Computed values

Within rigid-ion Morse (force field), trigonal MgZnO2 (P3m1) ((1+1) SL) is found to have a Hill shear modulus of 34.35 GPa, a polycrystalline Young's modulus (Hill) of 94.90 GPa, a Voigt-Reuss-Hill Poisson ratio ν_VRH of 0.382, a vL (polycrystal) of 6.484 km/s, a transverse sound velocity vt of the polycrystalline aggregate of 2.838 km/s and an elastic-constant Debye temperature TD of 418.5 K.

Within PET-OMat-S (machine-learned potential), tetragonal Hf4Au2AlIn (P4/nmm) ((2+2) SL) is found to have a Hill shear modulus of 34.78 GPa, a polycrystalline Young's modulus (Hill) of 94.79 GPa, a Voigt-Reuss-Hill Poisson ratio ν_VRH of 0.363, a vL (polycrystal) of 3.493 km/s, a transverse sound velocity vt of the polycrystalline aggregate of 1.622 km/s and an elastic-constant Debye temperature TD of 201.6 K.

orthorhombic TiIr5 (Cmmm) was studied in SevenNet-0 (machine-learned potential), where its Hill shear modulus equals 63.96 GPa, its polycrystalline Young's modulus (Hill) equals 178.6 GPa, its Voigt-Reuss-Hill Poisson ratio ν_VRH equals 0.396, its vL (polycrystal) equals 4.416 km/s, its transverse sound velocity vt of the polycrystalline aggregate equals 1.829 km/s and its elastic-constant Debye temperature TD equals 252.1 K.

tetragonal La4MgAgPb2 (P4/mmm) ((1+1) SL) was studied in PET-MAD-S 1.6 (machine-learned potential), where its Hill shear modulus equals 9.32 GPa, its polycrystalline Young's modulus (Hill) equals 26.24 GPa, its Voigt-Reuss-Hill Poisson ratio ν_VRH equals 0.408, its vL (polycrystal) equals 2.852 km/s, its transverse sound velocity vt of the polycrystalline aggregate equals 1.126 km/s and its elastic-constant Debye temperature TD equals 120.8 K.

monoclinic BaSrMg2O8 (C2) ((1+1) SL) was studied in MACE-MPA-0 (machine-learned potential), where its Hill shear modulus equals 31.38 GPa, its polycrystalline Young's modulus (Hill) equals 83.80 GPa, its Voigt-Reuss-Hill Poisson ratio ν_VRH equals 0.335, its vL (polycrystal) equals 5.530 km/s, its transverse sound velocity vt of the polycrystalline aggregate equals 2.754 km/s and its elastic-constant Debye temperature TD equals 387.1 K.

BaSrCu6Si2 (P21/m) (2 + 2 superlattice) was studied in SevenNet-0 (machine-learned potential), where its Hill shear modulus equals 24.37 GPa, its polycrystalline Young's modulus (Hill) equals 64.72 GPa, its Voigt-Reuss-Hill Poisson ratio ν_VRH equals 0.328, its vL (polycrystal) equals 4.003 km/s, its transverse sound velocity vt of the polycrystalline aggregate equals 2.026 km/s and its elastic-constant Debye temperature TD equals 255.5 K.

Within PET-MAD-S 1.6 (machine-learned potential), monoclinic Cu6SiGe (P21/m) ((2+2) SL) is found to have a Hill shear modulus of 55.93 GPa, a polycrystalline Young's modulus (Hill) of 147.1 GPa, a Voigt-Reuss-Hill Poisson ratio ν_VRH of 0.315, a vL (polycrystal) of 4.972 km/s, a transverse sound velocity vt of the polycrystalline aggregate of 2.584 km/s and an elastic-constant Debye temperature TD of 376.7 K.

Within MACE-MPA-0 (machine-learned potential), trigonal K6OS2 (P-3m1) is found to have a Hill shear modulus of 12.70 GPa, a polycrystalline Young's modulus (Hill) of 31.85 GPa, a stiffness matrix element C11 of 37.43 GPa, a stiffness matrix element C12 of 10.50 GPa, a stiffness matrix element C13 of 15.58 GPa and a stiffness matrix element C33 of 36.42 GPa.

tetragonal Mn2FeGa (P4/mmm) was studied in PET-OMat-S (machine-learned potential) (remark: doubtful: it relaxed to a cell whose proportions differ from the given one's by over 8%), where its Hill shear modulus equals 68.28 GPa, its polycrystalline Young's modulus (Hill) equals 175.9 GPa, its stiffness matrix element C11 equals 186.6 GPa, its stiffness matrix element C12 equals 103.1 GPa, its stiffness matrix element C13 equals 124.6 GPa and its stiffness matrix element C33 equals 165.5 GPa.

Within GGA-PBEsol, Zn2C (Fm-3m) is found to have a Hill shear modulus of 82.63 GPa, a polycrystalline Young's modulus (Hill) of 209.0 GPa, a stiffness matrix element C11 of 310.6 GPa, a stiffness matrix element C12 of 66.73 GPa, a stiffness matrix element C44 of 63.40 GPa and a Voigt-Reuss-Hill Poisson ratio ν_VRH of 0.265.

Within PET-OMat-S (machine-learned potential), MgZnSi (Pmmn) (2 + 2 superlattice) is found to have a Hill shear modulus of 29.78 GPa, a polycrystalline Young's modulus (Hill) of 76.25 GPa, a Voigt-Reuss-Hill Poisson ratio ν_VRH of 0.280, a vL (polycrystal) of 5.377 km/s, a transverse sound velocity vt of the polycrystalline aggregate of 2.972 km/s and an elastic-constant Debye temperature TD of 367.3 K.

Y2Pt4PbGe (P-3m1) (1 + 1 superlattice) was studied in PET-OMat-S (machine-learned potential), where its Hill shear modulus equals 30.47 GPa, its polycrystalline Young's modulus (Hill) equals 84.09 GPa, its highest zone-center phonon frequency of the computed cell equals 159.0 1/cm, its Voigt-Reuss-Hill Poisson ratio ν_VRH equals 0.380, its vL (polycrystal) equals 3.528 km/s and its transverse sound velocity vt of the polycrystalline aggregate equals 1.553 km/s.

tetragonal Zr2Si (P4/nmm) was studied in PET-MAD-S 1.6 (machine-learned potential), where its Hill shear modulus equals 48.02 GPa, its polycrystalline Young's modulus (Hill) equals 125.7 GPa, its stiffness matrix element C11 equals 133.5 GPa, its stiffness matrix element C12 equals 103.2 GPa, its stiffness matrix element C13 equals 74.78 GPa and its stiffness matrix element C33 equals 226.6 GPa.

Within r²SCAN, orthorhombic Mn5Fe (Cmmm) (remark: doubtful) is found to have a Hill shear modulus of 77.99 GPa, a polycrystalline Young's modulus (Hill) of 182.6 GPa, a highest zone-center phonon frequency of the computed cell of 307.0 1/cm, a Voigt-Reuss-Hill Poisson ratio ν_VRH of 0.171, a vL (polycrystal) of 5.279 km/s and a transverse sound velocity vt of the polycrystalline aggregate of 3.326 km/s.

trigonal Hf3Zr3GeBi2 (P3) ((2+2) SL) was studied in PET-MAD-S 1.6 (machine-learned potential), where its Hill shear modulus equals 42.45 GPa, its polycrystalline Young's modulus (Hill) equals 112.5 GPa, its Voigt-Reuss-Hill Poisson ratio ν_VRH equals 0.325, its vL (polycrystal) equals 3.917 km/s, its transverse sound velocity vt of the polycrystalline aggregate equals 1.996 km/s and its elastic-constant Debye temperature TD equals 235.8 K.

Within PET-OMat-S (machine-learned potential), tetragonal HfNiAuSi2 (I-4m2) is found to have a Hill shear modulus of 42.36 GPa, a polycrystalline Young's modulus (Hill) of 116.5 GPa, a stiffness matrix element C11 of 181.6 GPa, a stiffness matrix element C12 of 138.0 GPa, a stiffness matrix element C13 of 134.5 GPa and a stiffness matrix element C33 of 239.9 GPa.

Within PET-MAD-S 1.6 (machine-learned potential), tetragonal TiRh4Zn2Al (P4/mmm) is found to have a Hill shear modulus of 91.82 GPa, a polycrystalline Young's modulus (Hill) of 234.8 GPa, a stiffness matrix element C11 of 305.5 GPa, a stiffness matrix element C12 of 92.66 GPa, a stiffness matrix element C13 of 128.7 GPa and a stiffness matrix element C33 of 279.7 GPa.

orthorhombic CuInSeS (Pmm2) ((1+1) SL) was studied in PBEsol+D3(BJ), where its Hill shear modulus equals 23.27 GPa, its polycrystalline Young's modulus (Hill) equals 63.34 GPa, its highest zone-center phonon frequency of the computed cell equals 293.7 1/cm, its Voigt-Reuss-Hill Poisson ratio ν_VRH equals 0.361, its vL (polycrystal) equals 4.398 km/s and its transverse sound velocity vt of the polycrystalline aggregate equals 2.051 km/s.

Within MACE-MPA-0 (machine-learned potential), cubic TaFe4Zn (F-43m) is found to have a Hill shear modulus of 81.90 GPa, a polycrystalline Young's modulus (Hill) of 214.1 GPa, a stiffness matrix element C11 of 277.3 GPa, a stiffness matrix element C12 of 138.5 GPa, a stiffness matrix element C44 of 91.46 GPa and a Voigt-Reuss-Hill Poisson ratio ν_VRH of 0.307.

hexagonal CsBaSb (P63/mmc) was studied in PET-OMAD-S+D3(BJ) (machine-learned potential), where its Hill shear modulus equals 20.61 GPa, its polycrystalline Young's modulus (Hill) equals 48.09 GPa, its stiffness matrix element C11 equals 50.72 GPa, its stiffness matrix element C12 equals 14.65 GPa, its stiffness matrix element C13 equals 8.47 GPa and its stiffness matrix element C33 equals 51.84 GPa.

tetragonal GdZr2Pd2 (I4/mmm) was studied in PET-OMat-S (machine-learned potential), where its Hill shear modulus equals 31.98 GPa, its polycrystalline Young's modulus (Hill) equals 86.51 GPa, its stiffness matrix element C11 equals 150.1 GPa, its stiffness matrix element C12 equals 65.80 GPa, its stiffness matrix element C13 equals 76.75 GPa and its stiffness matrix element C33 equals 141.1 GPa.

Within PET-OMat-S (machine-learned potential), Na2RhSbSe4 (P21/m) (2 + 2 superlattice) is found to have a Hill shear modulus of 19.16 GPa, a polycrystalline Young's modulus (Hill) of 49.26 GPa, a Voigt-Reuss-Hill Poisson ratio ν_VRH of 0.285, a vL (polycrystal) of 3.543 km/s, a transverse sound velocity vt of the polycrystalline aggregate of 1.943 km/s and an elastic-constant Debye temperature TD of 223.6 K.

monoclinic MoWPt4Co2 (C2/m) ((2+2) SL) was studied in SevenNet-l3i5 (machine-learned potential), where its Hill shear modulus equals 48.90 GPa, its polycrystalline Young's modulus (Hill) equals 137.5 GPa, its Voigt-Reuss-Hill Poisson ratio ν_VRH equals 0.406, its vL (polycrystal) equals 4.263 km/s, its transverse sound velocity vt of the polycrystalline aggregate equals 1.695 km/s and its elastic-constant Debye temperature TD equals 235.2 K.

tetragonal ZrSnS4 (I-4) was studied in PET-OMat-S (machine-learned potential), where its Hill shear modulus equals 5.86 GPa, its polycrystalline Young's modulus (Hill) equals 14.49 GPa, its stiffness matrix element C11 equals 14.92 GPa, its stiffness matrix element C12 equals 1.34 GPa, its stiffness matrix element C13 equals 9.67 GPa and its stiffness matrix element C33 equals 22.20 GPa.

tetragonal CuIn2AsS2 (I-4m2) was studied in PET-OMat-S (machine-learned potential), where its Hill shear modulus equals 24.40 GPa, its polycrystalline Young's modulus (Hill) equals 64.12 GPa, its stiffness matrix element C11 equals 101.6 GPa, its stiffness matrix element C12 equals 28.54 GPa, its stiffness matrix element C13 equals 46.71 GPa and its stiffness matrix element C33 equals 71.50 GPa.

triclinic Zn2SnPbPBi2Sb (P1) ((1+1) SL) was studied in PET-OMat-S (machine-learned potential), where its Hill shear modulus equals 16.93 GPa, its polycrystalline Young's modulus (Hill) equals 44.29 GPa, its highest zone-center phonon frequency of the computed cell equals 305.6 1/cm, its Voigt-Reuss-Hill Poisson ratio ν_VRH equals 0.308, its vL (polycrystal) equals 3.042 km/s and its transverse sound velocity vt of the polycrystalline aggregate equals 1.602 km/s.

Within PET-OMAD-S+D3(BJ) (machine-learned potential), In2H2SeS (P-1) (2 + 2 superlattice) (remark: doubtful: it relaxed to a cell whose proportions differ from the given one's by over 8%) is found to have a Hill shear modulus of 10.87 GPa, a polycrystalline Young's modulus (Hill) of 27.33 GPa and a Voigt-Reuss-Hill Poisson ratio ν_VRH of 0.258.

tetragonal CaLaTeSe (P4mm) ((2+2) SL) was studied in PET-OMAD-S (machine-learned potential), where its Hill shear modulus equals 24.27 GPa, its polycrystalline Young's modulus (Hill) equals 63.08 GPa, its Voigt-Reuss-Hill Poisson ratio ν_VRH equals 0.299, its vL (polycrystal) equals 3.932 km/s, its transverse sound velocity vt of the polycrystalline aggregate equals 2.104 km/s and its elastic-constant Debye temperature TD equals 227.2 K.

monoclinic Fe3CoPdPt (P2/m) ((1+1) SL) was studied in PET-OMat-S (machine-learned potential), where its Hill shear modulus equals 69.29 GPa, its polycrystalline Young's modulus (Hill) equals 184.7 GPa, its Voigt-Reuss-Hill Poisson ratio ν_VRH equals 0.333, its vL (polycrystal) equals 4.990 km/s, its transverse sound velocity vt of the polycrystalline aggregate equals 2.496 km/s and its elastic-constant Debye temperature TD equals 353.3 K.

Within PET-OMAD-S (machine-learned potential), monoclinic Cs2CAs2 (C2/m) is found to have a Hill shear modulus of 5.40 GPa, a polycrystalline Young's modulus (Hill) of 13.95 GPa, a highest zone-center phonon frequency of the computed cell of 1097 1/cm, a Voigt-Reuss-Hill Poisson ratio ν_VRH of 0.293, a vL (polycrystal) of 2.232 km/s and a transverse sound velocity vt of the polycrystalline aggregate of 1.208 km/s.

Sr2LiCuP2 (Pmm2) (2 + 2 superlattice) was studied in PET-OMat-S (machine-learned potential), where its Hill shear modulus equals 36.21 GPa, its polycrystalline Young's modulus (Hill) equals 87.61 GPa, its Voigt-Reuss-Hill Poisson ratio ν_VRH equals 0.210, its vL (polycrystal) equals 5.018 km/s, its transverse sound velocity vt of the polycrystalline aggregate equals 3.041 km/s and its elastic-constant Debye temperature TD equals 358.5 K.

Within GFN1-xTB (tight binding), trigonal InGaP2 (P3m1) ((1+1) SL) is found to have a Hill shear modulus of 32.90 GPa, a polycrystalline Young's modulus (Hill) of 85.50 GPa, a Voigt-Reuss-Hill Poisson ratio ν_VRH of 0.299, a Vickers hardness HV from an empirical formula of 4.968 GPa, a vL (polycrystal) of 5.204 km/s and a transverse sound velocity vt of the polycrystalline aggregate of 2.784 km/s.